DFT results

Q: What does DFT (PBEsol) give for MgAl8 (space group I4/mmm) (remark: without LO-TO splitting)?
A: The highest phonon wavenumber at q = 0 (without LO–TO splitting) is 292 1/cm.

Q: What does DFT (PBEsol) give for monoclinic AlGa3SbAs3 (space group Pm, monoclinic)?
A: The frequency of the lowest Γ-point optical mode (negative values denote imaginary frequencies) is 36.36 1/cm.

Task: estimate the DFT (PBEsol) result for fluorite-type cobalt disilicide (space group Fm-3m, cubic) (-3% strain applied along the [111] axis).
Answer: electron-phonon resistivity at 300 K 9.3 μΩ·cm
Experimentally, unstrained CoSi2 (fluorite, Fm-3m) has a resistivity of 15 μΩ cm (298 K, approximate).

Q: What does r2SCAN meta-GGA give for trigonal CsRb3K2As2 (space group P3m1, trigonal) (+1% strain applied along the [0001] axis)?
A: The E(ε) − E(0) is 0.282 meV/atom and the applied uniaxial stress (σ > 0 for tension) is 0.211 GPa.